With r2SCAN, we obtain for Ca1 Co3 Ge2 [#191] an electron occupation of the 3d subshell per cobalt atom of 8.0, a mean energy of the filled cobalt 3d states measured from the Fermi level of -2.02 eV, an electron occupation of the 4s subshell per germanium atom of 1.5, a mean energy of the filled germanium 4s states measured from the Fermi level of -9.50 eV, an electron occupation of the 4p subshell per germanium atom of 3.2 and a mean energy of the filled germanium 4p states measured from the Fermi level of -3.93 eV.
Calculations on Cr1 Mo4 Ti1 [#12] with r2SCAN yield an electron occupation of the 3d subshell per titanium atom of 2.8, a mean energy of the filled titanium 3d states measured from the Fermi level of -1.80 eV, an electron occupation of the 4d subshell per molybdenum atom of 5.2, a mean energy of the filled molybdenum 4d states measured from the Fermi level of -2.54 eV, an electron occupation of the 3d subshell per chromium atom of 5.1 and a mean energy of the filled chromium 3d states measured from the Fermi level of -1.77 eV.
With r2SCAN, we obtain for Co1 Si3 Y1 [#107] an electron occupation of the 4d subshell per yttrium atom of 2.3, a mean energy of the filled yttrium 4d states measured from the Fermi level of -3.59 eV, an electron occupation of the 3d subshell per cobalt atom of 8.1, a mean energy of the filled cobalt 3d states measured from the Fermi level of -2.41 eV, an electron occupation of the 3p subshell per silicon atom of 2.8 and a mean energy of the filled silicon 3p states measured from the Fermi level of -4.31 eV.
Calculations on LiNd2HO3 [Immm] with r2SCAN yield an electron occupation of the 5d subshell per neodymium atom of 1.4, a band center ε_5d − E_VBM of occupied Nd states of -3.00 eV, an electron occupation of the 2p subshell per oxygen atom of 5.0, a band center ε_2p − E_VBM of occupied O states of -2.45 eV, an electron occupation of the 1s subshell per hydrogen atom of 1.3 and a band center ε_1s − E_VBM of occupied H states of -2.53 eV.
Calculations on Ag2 Cr1 F9 Rb3 [#164] with r²SCAN+U yield an electron occupation of the 4p subshell per rubidium atom of 6.0, a mean energy of the filled rubidium 4p states measured from the Fermi level of -9.68 eV, an electron occupation of the 4d subshell per silver atom of 9.6, a mean energy of the filled silver 4d states measured from the Fermi level of -2.35 eV, an electron occupation of the 3d subshell per chromium atom of 3.9 and a mean energy of the filled chromium 3d states measured from the Fermi level of -2.81 eV.
With r²SCAN+U, we obtain for Ce1 Mo1 O6 Pa1 [#163] an electron occupation of the 5d subshell per cerium atom of 1.3, a band center ε_5d − E_VBM of occupied Ce states of -4.09 eV, an electron occupation of the 4f subshell per cerium atom of 0.9, a band center ε_4f − E_VBM of occupied Ce states of -2.07 eV, an electron occupation of the 6d subshell per protactinium atom of 1.6 and a band center ε_6d − E_VBM of occupied Pa states of -4.41 eV.
With r²SCAN+rVV10, we obtain for C2H6Cl3O2Ta [P-1] an electron occupation of the 5d subshell per tantalum atom of 2.6, a band center ε_5d − E_VBM of occupied Ta states of -3.32 eV, an electron occupation of the 1s subshell per hydrogen atom of 0.8, a band center ε_1s − E_VBM of occupied H states of -5.19 eV, an electron occupation of the 2p subshell per carbon atom of 3.0 and a band center ε_2p − E_VBM of occupied C states of -4.39 eV.
With r²SCAN+U+rVV10, we obtain for CaFe2Cl8 [C2/c] an electron occupation of the 3d subshell per iron atom of 5.8, a band center ε_3d − E_VBM of occupied Fe states of -5.16 eV, an electron occupation of the 3p subshell per chlorine atom of 5.6 and a band center ε_3p − E_VBM of occupied Cl states of -1.40 eV.
Calculations on Au2 C1 Hf4 N1 [#164] with r2SCAN yield an electron occupation of the 2p subshell per nitrogen atom of 4.1 and a mean energy of the filled nitrogen 2p states measured from the Fermi level of -5.58 eV.
With r2SCAN, we obtain for Fe4Ni [Fmmm] an electron occupation of the 3d subshell per iron atom of 6.8, a mean energy of the filled iron 3d states measured from the Fermi level of -2.48 eV, an electron occupation of the 3d subshell per nickel atom of 8.8 and a mean energy of the filled nickel 3d states measured from the Fermi level of -2.34 eV.
Calculations on Fe5 La1 P3 [#63] with r2SCAN yield an electron occupation of the 3p subshell per phosphorus atom of 3.9 and a mean energy of the filled phosphorus 3p states measured from the Fermi level of -4.78 eV.
With r2SCAN, we obtain for Cr5 Se4 Te4 [#12] an electron occupation of the 4p subshell per selenium atom of 4.6 and a mean energy of the filled selenium 4p states measured from the Fermi level of -2.83 eV.
With r2SCAN, we obtain for Li2Pb3PaS6 [C2/m] an electron occupation of the 6s subshell per lead atom of 1.9, a band center ε_6s − E_VBM of occupied Pb states of -8.20 eV, an electron occupation of the 6p subshell per lead atom of 1.5, an electron occupation of the 6d subshell per protactinium atom of 2.4, an electron occupation of the 5f subshell per protactinium atom of 1.9 and a band center ε_5f − E_VBM of occupied Pa states of -1.25 eV.
With r2SCAN, we obtain for B2 Nb1 O6 Yb1 [#148] an electron occupation of the 5d subshell per ytterbium atom of 0.9, a mean energy of the filled ytterbium 5d states measured from the Fermi level of -6.82 eV, an electron occupation of the 4f subshell per ytterbium atom of 13.5, a mean energy of the filled ytterbium 4f states measured from the Fermi level of -0.89 eV, an electron occupation of the 4d subshell per niobium atom of 2.9 and a mean energy of the filled niobium 4d states measured from the Fermi level of -4.43 eV.
Calculations on In4 Mg5 Sn1 [#123] with r2SCAN yield an electron occupation of the 5p subshell per tin atom of 3.3 and a mean energy of the filled tin 5p states measured from the Fermi level of -3.25 eV.
With r2SCAN, we obtain for Au1 Sr1 [#62] an electron occupation of the 5d subshell per gold atom of 9.9 and a mean energy of the filled gold 5d states measured from the Fermi level of -4.67 eV.
With r2SCAN, we obtain for CuCr2S4 [Fd-3m] an electron occupation of the 3d subshell per copper atom of 9.6, a mean energy of the filled copper 3d states measured from the Fermi level of -2.31 eV, an electron occupation of the 3d subshell per chromium atom of 4.7, a mean energy of the filled chromium 3d states measured from the Fermi level of -2.28 eV, an electron occupation of the 3p subshell per sulfur atom of 4.7 and a mean energy of the filled sulfur 3p states measured from the Fermi level of -3.37 eV.
Calculations on Ga1 Li3 O6 Rh2 [#12] with r2SCAN yield an electron occupation of the 4s subshell per gallium atom of 0.6, a band center ε_4s − E_VBM of occupied Ga states of -6.45 eV, an electron occupation of the 4p subshell per gallium atom of 0.7, a band center ε_4p − E_VBM of occupied Ga states of -5.61 eV, an electron occupation of the 4d subshell per rhodium atom of 7.4 and a band center ε_4d − E_VBM of occupied Rh states of -2.27 eV.
With r2SCAN, we obtain for lanthanum diphosphide [#9] an electron occupation of the 5d subshell per lanthanum atom of 2.0, a band center ε_5d − E_VBM of occupied La states of -2.98 eV, an electron occupation of the 4f subshell per lanthanum atom of 0.2, a band center ε_4f − E_VBM of occupied La states of -1.47 eV, an electron occupation of the 3p subshell per phosphorus atom of 3.6 and a band center ε_3p − E_VBM of occupied P states of -2.81 eV.
With r2SCAN, we obtain for In(SO4)(OH) [C2/c] an electron occupation of the 5s subshell per indium atom of 0.5, a band center ε_5s − E_VBM of occupied In states of -6.34 eV, an electron occupation of the 5p subshell per indium atom of 0.8, a band center ε_5p − E_VBM of occupied In states of -5.01 eV, an electron occupation of the 1s subshell per hydrogen atom of 0.3 and a band center ε_1s − E_VBM of occupied H states of -5.23 eV.
Calculations on Pd2PtIn [Pmmn] with r2SCAN yield an electron occupation of the 5p subshell per indium atom of 2.0 and a mean energy of the filled indium 5p states measured from the Fermi level of -3.86 eV.
Calculations on Ga1 O6 P1 Yb2 [#87] with r2SCAN yield an electron occupation of the 5d subshell per ytterbium atom of 0.8, a mean energy of the filled ytterbium 5d states measured from the Fermi level of -7.02 eV, an electron occupation of the 4f subshell per ytterbium atom of 13.8, a mean energy of the filled ytterbium 4f states measured from the Fermi level of -0.28 eV, an electron occupation of the 4s subshell per gallium atom of 0.5 and a mean energy of the filled gallium 4s states measured from the Fermi level of -9.28 eV.
With r²SCAN+rVV10, we obtain for C15H17Br2FeN2O3 [#2] an electron occupation of the 2p subshell per carbon atom of 2.7, a band center ε_2p − E_VBM of occupied C states of -5.69 eV, an electron occupation of the 2p subshell per oxygen atom of 4.8, a band center ε_2p − E_VBM of occupied O states of -3.74 eV, an electron occupation of the 4p subshell per bromine atom of 5.0 and a band center ε_4p − E_VBM of occupied Br states of -3.24 eV.
With r2SCAN, we obtain for double perovskite Ba2HoSbO6 an electron occupation of the 5p subshell per barium atom of 5.9, a band center ε_5p − E_VBM of occupied Ba states of -10.61 eV, an electron occupation of the 5d subshell per holmium atom of 1.4, a band center ε_5d − E_VBM of occupied Ho states of -2.49 eV, an electron occupation of the 5s subshell per antimony atom of 0.7 and a band center ε_5s − E_VBM of occupied Sb states of -7.26 eV.
With r²SCAN+rVV10, we obtain for C6H4F2 [P21/c] an electron occupation of the 2p subshell per carbon atom of 2.7, a band center ε_2p − E_VBM of occupied C states of -4.44 eV, an electron occupation of the 1s subshell per hydrogen atom of 0.7, a band center ε_1s − E_VBM of occupied H states of -5.33 eV, an electron occupation of the 2p subshell per fluorine atom of 5.3 and a band center ε_2p − E_VBM of occupied F states of -5.64 eV.
Calculations on La1 Sc3 Zn2 [#123] with r2SCAN yield an electron occupation of the 5d subshell per lanthanum atom of 2.8, a mean energy of the filled lanthanum 5d states measured from the Fermi level of -1.01 eV, an electron occupation of the 4f subshell per lanthanum atom of 0.1, a mean energy of the filled lanthanum 4f states measured from the Fermi level of -0.56 eV, an electron occupation of the 3d subshell per scandium atom of 2.0 and a mean energy of the filled scandium 3d states measured from the Fermi level of -1.24 eV.
Calculations on H6 Mg1 Rb2 Sr1 [#225] with r2SCAN yield an electron occupation of the 4p subshell per rubidium atom of 6.0, a band center ε_4p − E_VBM of occupied Rb states of -10.27 eV, an electron occupation of the 1s subshell per hydrogen atom of 1.7 and a band center ε_1s − E_VBM of occupied H states of -1.08 eV.
With r2SCAN, we obtain for Ga1 In5 Sn1 [#74] an electron occupation of the 5s subshell per indium atom of 1.3, a mean energy of the filled indium 5s states measured from the Fermi level of -4.52 eV, an electron occupation of the 5p subshell per indium atom of 1.7, a mean energy of the filled indium 5p states measured from the Fermi level of -3.61 eV, an electron occupation of the 4s subshell per gallium atom of 1.2 and a mean energy of the filled gallium 4s states measured from the Fermi level of -5.59 eV.
With r²SCAN+U, we obtain for Cr1 F4 Sn1 [#15] an electron occupation of the 3d subshell per chromium atom of 4.3, a band center ε_3d − E_VBM of occupied Cr states of -1.48 eV, an electron occupation of the 5s subshell per tin atom of 1.7, a band center ε_5s − E_VBM of occupied Sn states of -5.53 eV, an electron occupation of the 5p subshell per tin atom of 0.9 and a band center ε_5p − E_VBM of occupied Sn states of -5.65 eV.
With r2SCAN, we obtain for Mg1 N1 Ni3 [#221] an electron occupation of the 3d subshell per nickel atom of 8.9, a mean energy of the filled nickel 3d states measured from the Fermi level of -1.93 eV, an electron occupation of the 2p subshell per nitrogen atom of 4.4 and a mean energy of the filled nitrogen 2p states measured from the Fermi level of -6.75 eV.
Calculations on ThTa2O7 [C2/m] with r2SCAN yield an electron occupation of the 6d subshell per thorium atom of 1.3, a band center ε_6d − E_VBM of occupied Th states of -3.27 eV, an electron occupation of the 5f subshell per thorium atom of 0.6, a band center ε_5f − E_VBM of occupied Th states of -1.96 eV, an electron occupation of the 5d subshell per tantalum atom of 2.3 and a band center ε_5d − E_VBM of occupied Ta states of -3.97 eV.
With r2SCAN, we obtain for Mg2Ga9Sn [P4/mmm] an electron occupation of the 4s subshell per gallium atom of 1.3, a mean energy of the filled gallium 4s states measured from the Fermi level of -5.45 eV, an electron occupation of the 4p subshell per gallium atom of 2.0, a mean energy of the filled gallium 4p states measured from the Fermi level of -4.02 eV, an electron occupation of the 5s subshell per tin atom of 1.5 and a mean energy of the filled tin 5s states measured from the Fermi level of -6.41 eV.